[r2SCAN+rVV10] orthorhombic P2O3F4 (difluorophosphoric anhydride) (space group Pcca, no. 54), (011) face: surface energy = 0.16 J/m²